DFT results

Formula & Symmetry & System & Functional & Remark & Result \\
\hline
periclase (MgO) & - & N substituting for O (NO) & hybrid DFT (HSE06) & not checked against measurements & zero phonon line (electron capture at charge 0) 4.10 eV; relaxation energy (electron capture at charge 0) 1.29 eV; mean phonon energy (electron capture at charge 0) 71 meV; lower bound on the Huang Rhys factor (electron capture at charge 0) 18.2; classical barrier to nonradiative capture (electron capture at charge 0) 1.53 eV; emission peak if radiative (electron capture at charge 0) 2.81 eV \\
Si-terminated HfSi(210) (lattice constants b < c < a) with adsorbed SiH3CH3 & - & - & detailed balance with unit sticking on optB88-vdW//rev-vdW-DF2 & the same calculation in rev-vdW-DF2 missed its lab check on binding energies & log10 of the desorption rate constant in s⁻¹ (200 °C) 4.3; log10 of the desorption rate constant in s⁻¹ (300 °C) 6.4; log10 of the desorption rate constant in s⁻¹ (400 °C) 7.9 \\
gas-phase reaction Mg(NMe2)2 → Mg(NMe2) + NMe2 & - & - & CCSD(T)//PBE0-D3(BJ) & not checked against measurements & bond dissociation enthalpy at 298 K 285.7 kJ/mol \\
Cu on Ru's site in amorphous Ru72B28 & - & mean over sites & PBEsol on r2SCAN geometries & not checked against measurements; a learned potential made the glass; sites were chosen for an easy hop of the host's atom & barrier to hop into a neighbouring Ru vacancy 0.41 eV \\
Ti(HCl)NCl3 on the mixed nitrogen/titanium-terminated TiN (100) surface & - & - & rev-vdW-DF2 & some starts fell apart, so it may be short-lived & Ti-N bond length within the adsorbate 1.75 Å \\
otherwise clean GaN(11-20) & - & reaction H2(g) + CH3* → H* + CH4(g) (exchange with a surface group; the molecule's H atom bonds to the surface group's C atom, and the rest of the molecule stays on the surface) at a surface Ga atom, a neighbouring N bears H, 1.14 nm² cell & rev-vdW-DF2//r2SCAN+rVV10 & not checked against measurements; a state may be no true minimum & activation barrier (from the adsorbed state) 1.17 eV; overall barrier (largest rise from any state to a later one, desorption included) 1.17 eV \\
α-cristobalite SiO2(101) with 2.4 OSiMe3 and 2.4 OH per nm² & - & Zr atom (bonded to 4 Cl, and to O of the surface) of intact adsorbed ZrCl4, coverage 0.61 per nm² & r2SCAN ΔSCF on r2SCAN+rVV10 geometries & not checked against measurements; one of several forms of this termination; less sure for a transition metal in a compound & core-level Zr 3d5/2 binding-energy shift (relative to Zr bonded to 4 Cl in gaseous ZrCl4) -1.48 eV; initial-state part of the Zr 3d5/2 shift (relative to Zr bonded to 4 Cl in gaseous ZrCl4) -0.51 eV; final-state (screening) part of the Zr 3d5/2 shift (relative to Zr bonded to 4 Cl in gaseous ZrCl4) -0.97 eV \\
hexagonal close-packed Zr & - & r2SCAN structure & HSE06 + Boltzmann transport with a constant mean free path & the same calculation in r2SCAN missed its lab check & ordinary weak-field Hall coefficient at 295 K (negative if electron-like) (field along a) -2.55 ×10⁻¹⁰ m³/C; ordinary weak-field Hall coefficient at 295 K (negative if electron-like) (field along c) 0.505 ×10⁻¹⁰ m³/C; ordinary weak-field Hall coefficient at 295 K (negative if electron-like) (averaged over directions) -1.53 ×10⁻¹⁰ m³/C \\
Cu2La & P6/mmm, #191 & - & DFT (r2SCAN) & not checked against measurements & ballistic conductance per area (across the (0001) plane) 0.508 ×10¹⁵ S/m²; ballistic conductance per area (across the (10-10) plane) 0.692 ×10¹⁵ S/m²; ballistic conductance per area (across the (11-20) plane) 0.717 ×10¹⁵ S/m²; ballistic conductance per area (across the (10-11) plane) 0.647 ×10¹⁵ S/m²; ballistic conductance per area (mean over all planes) 0.662 ×10¹⁵ S/m² \\
amorphous mixed oxide of indium, gallium and zinc in the atomic proportions 3:1:2 & - & H atom (neighbours Zn at 1.68 Å (which has 3 O), In at 1.92 Å (5 O); nearest O at 2.49 and 2.64 Å) at interstitial H (charge -1; as H on metal; nearest metals Zn at 1.7 Å, In at 1.9 Å, Ga at 2.4 Å, Zn at 3.2 Å and In at 3.3 Å) & LAK on r2SCAN geometries & such values missed their lab check, which had only other elements; a learned potential made the glass; usually not the lowest form at this charge & quadrupole coupling C_Q of ²H 0.064 MHz; field-gradient asymmetry η 0.25 \\
Si & Fd-3m, #227 & ordered Ti-for-Si substitution (1 per 16 Si sites), neutral Si15Ti cell of symmetry F-43m, in shear on (111) along [11-2], other stresses relaxed & DFT (r2SCAN) & - & true shear stress (at 1.4% shear strain) 0.59 GPa; true shear stress (at 3.5% shear strain) 1.45 GPa; true shear stress (at 7% shear strain) 2.81 GPa; true shear stress (at 10.5% shear strain) 4.03 GPa; true shear stress (at 14% shear strain) 5.07 GPa; true shear stress (at 17.5% shear strain) 5.83 GPa \\
h-BN-like layered hexagonal AlN (layers held flat) & - & clamped to the wurtzite phase's (0001) plane at +3% biaxial strain & DFT (PBEsol) & the same calculation in HSE06 missed its lab check & computed band gap 3.45 eV \\
the gas-phase ion-pair formation e⁻ + Ta(O)H(OiPr)2 → TaO(OiPr)2⁺ + H⁻ + e⁻ & - & - & B2GP-PLYP-D3(BJ)//ωB97X-D3(BJ) & not checked against measurements & thermochemical threshold energy at 0 K 9.80 eV \\
gaseous WOBr & - & name: bromooxotungsten & ωB97X-D3(BJ) & - & zero-point energy 0.089 eV \\
RhSi & Pnma, #62 & suspended 0.47 nm diameter [001]-oriented nanowire, 8 atoms per repeat, as Rh4Si4, 300 K, current along the wire & RPBE on rescaled r2SCAN geometries & not checked against measurements; partly reconstructed from the ideal cut & ballistic conductance (Fermi level shifted by -0.2 eV) 1.83 G₀; ballistic conductance (Fermi level shifted by -0.1 eV) 0.481 G₀; ballistic conductance (Fermi level shifted by +0.1 eV) 0.478 G₀; ballistic conductance (Fermi level shifted by +0.2 eV) 1.62 G₀ \\
first intermediate in the aqueous cleavage of the B-O bond of B(OH)2-OSi(OH)3 (a cluster model of borosilicate glass) by acid hydrolysis with H3O⁺ & - & 3 further explicit waters, etchant at 1 mol/L, associative path; at this point: adduct & ωB97M-V/SMD//B3LYP-D4 & - & B-O Wiberg bond order (bond to the leaving group) 0.82; intrinsic atomic orbital charge on the central B 0.93 e; intrinsic atomic orbital charge on the leaving O -0.89 e \\
amorphous Ga2O3 & - & O atom (bonded to 3 Ga; 2.90 Å from the defect) at an O vacancy holding two H (charge +2; as one H on metal and a hydroxyl; the missing O was bonded to 3 Ga; nearest metals Ga at 1.8 Å, Ga at 1.8 Å, Ga at 2.6 Å, Ga at 3.1 Å and Ga at 3.5 Å) & HSE06 on r2SCAN geometries & such values missed their lab check; a learned potential made the glass & quadrupole coupling C_Q of ¹⁷O 6.13 MHz \\
fivefold-coordinated site on the α-AlF3 (01-12) surface & - & top Al atom (originally bonded to 5 F) carrying 1 acac (the surface has 1 F fewer), 1.92 nm² cell & r2SCAN+rVV10 & - & Bader charge of the Al atom 2.66 e; total Bader charge of the ligands -0.81 e; outward displacement of the Al atom 0.23 Å; length of the Al atom's shortest bond to the surface 1.79 Å; number of the Al atom's remaining bonds to the surface 5 \\
gaseous SiMeBr & - & name: bromo(methyl)silicon & ωB97M-V//ωB97X-D3(BJ) & - & Si 3p share of the orbital emptied by vertical ionization 34 %; Si 3s share of the orbital emptied by vertical ionization 25 %; Br 4p share of the orbital emptied by vertical ionization 20 %; C 2p share of the orbital emptied by vertical ionization 13 %; root-mean-square radius of the orbital emptied by vertical ionization 1.9 Å \\
gas-phase ion-pair formation e⁻ + SiEt(NMe2)2 → SiEt(NMe2)⁺ + NMe2⁻ + e⁻ & - & - & ωB97M-V//ωB97X-D3(BJ) & not checked against measurements & thermochemical threshold energy at 0 K 9.16 eV \\
the reaction CH3C* → CH2C* + H* on Rh(111) & - & - & rev-vdW-DF2 & - & C-H distance in the transition state (breaking bond) 1.61 Å; magnitude of the transition state's imaginary frequency (rigid slab) 866 cm-1; net Bader charge on the adsorbate in the transition state -0.23 e; zero-point correction to the forward barrier -0.13 eV \\
initially clean m-ZrO2(-111) with an adsorbed HCl density of 3.0 × 10¹⁴ cm⁻² & - & reaction HCl(g) → HCl(surface, split or whole), 1.33 nm² cell & r2SCAN+rVV10 & not checked against measurements & mean reaction energy (from zero up to this coverage) -1.96 eV; mean reaction energy (from 1.5 per nm² up to this coverage) -1.77 eV \\
CoSi & P213, #198 & unsupported (100) film with a thickness of 1.1 nm, made, 20 atomic layers, both faces Co/Si-terminated and cut 0.87 Å above the next Co/Si layer, with 5.2 O atoms/nm² adsorbed in an ordered layer on the top face & RPBE on rescaled r2SCAN geometries & another spin state competes & largest atomic magnetic moment 0.71 μB; lowest atomic magnetic moment (negative if opposed to the largest) -0.02 μB; net sum of the atomic magnetic moments (per 21-atom cell) 1.64 μB \\
gas-phase dissociation AlMe2(CH2SiMe3)⁺ → AlMe2⁺ + CH2SiMe3 & - & - & ωB97M-V//ωB97X-D3(BJ) & not checked against measurements & dissociation energy at 0 K 1.49 eV \\
gas-phase dissociative electron attachment e⁻ + GaCl(NEtMe) → Ga(NEtMe) + Cl⁻ & - & - & r2SCAN-D4//ωB97X-D3(BJ) & not checked against measurements & thermochemical threshold energy at 0 K -0.90 eV \\
amorphous phase of InGaZnO4 (3 K/ps quench) & - & O atom (neighbours Ga at 1.86 Å (which has 4 O), In at 2.06 Å (5 O), In at 2.20 Å (5 O)), defect-free, quenched sample 2, rearranged to a lower form, 1 eV broadening, energy scale calibrated to ZnO's measured peak & r2SCAN with half a core hole & such values missed their lab check; a learned potential made the glass & onset of the O K-edge absorption (where the cross-section reaches 0.25 Mb) 531.65 eV; centroid of the O K-edge absorption (over 528 to 548 eV) 538.67 eV; peak energy of the O K-edge absorption (1st of 3 peaks) 533.1 eV; peak energy of the O K-edge absorption (2nd of 3 peaks) 536.7 eV; peak energy of the O K-edge absorption (3rd of 3 peaks) 546.9 eV \\
polar o-phase (Pca21) HfO2 (101) film with 8 layers of metal ions and vacuum on both sides & - & polar axis c, with 2 × (O replaced by 2 F) on each face per 36 Å² cell & PBEsol on r2SCAN+rVV10 geometries & not checked against measurements & energy of the crystal that it was cut from relative to the bulk monoclinic (P21/c) phase 60.0 meV per cation \\
4H-SiC(0001) with all other sites capped by H & - & reaction SiHCl3(g) → SiCl3* + H* (dissociative adsorption) at two neighbouring top atoms (bare Si and bare Si), 0.98 nm² cell & transition-state theory on HSE06-D3(BJ)//r2SCAN+rVV10 & r2SCAN+rVV10 missed its lab check on barriers; a barrierless path may exist; a spin crossing wasn't calculated; its electronic state is in doubt & log10 of the rate of crossing the barrier in s⁻¹ (from the gas at 1 Torr, per free site, 1100 °C) 3.8; log10 of the rate of crossing the barrier in s⁻¹ (from the gas at 1 Torr, per free site, 1350 °C) 3.6; log10 of the rate of crossing the barrier in s⁻¹ (from the gas at 1 Torr, per free site, 1600 °C) 3.6 \\
bare Ir(111) & - & reaction Pt(MeCp)Me3 → C9H15Pt* + H* (dissociative adsorption), 1.02 nm² cell & r2SCAN+rVV10 & - & zero-point correction to the activation barrier (from the adsorbed state) -0.15 eV; zero-point correction to the transition-state energy (relative to the separated reactants) -0.15 eV; zero-point correction to the adsorption energy before reaction -0.01 eV; zero-point correction to the reaction energy (from the separated reactants to the product) -0.15 eV \\
isolated system of one neutral nickel atom and one neutral lead atom & - & lowest electronic state found, relative to the separate atoms & scalar-relativistic LDA & not checked against measurements & interaction energy (0.8 Å apart) 487.1 eV; interaction energy (0.9 Å apart) 299.7 eV \\
amorphous SiO2 with an amorphous ZrO2 overlayer & - & O atom (bonded to 2 Si at 1.70 to 1.71 Å and 1 Zr at 2.36 Å; 1.4 Å into the amorphous SiO2 from the interface) in a stack & PBEsol ΔSCF on HSE06 geometries & atoms' shifts narrowly missed their lab check; one small model of the interface; includes this model's interface dipole & core-level O 1s binding-energy shift (relative to the mean line inside the amorphous ZrO2) 2.15 eV; initial-state part of the O 1s shift (relative to the mean line inside the amorphous ZrO2) 1.07 eV; final-state (screening) part of the O 1s shift (relative to the mean line inside the amorphous ZrO2) 1.08 eV \\
TiO2 in the rutile structure with Ce occupying 1 of the Ti sites in 8 formula units & - & stress-free, space group Cm, the ideal rutile cell's axes a ≤ b, single domain at 0 K and fixed strain & DFT (PBEsol) & the same calculation in r2SCAN+rVV10 missed its lab check; functionals disagree on how polar it is; the cell is polar, so this may be a frozen ferroelectric's response; undoped rutile TiO2 comes out much too soft & mean static permittivity 89.6; static permittivity along a 60.7; static permittivity along b 60.7; static permittivity along c 148 \\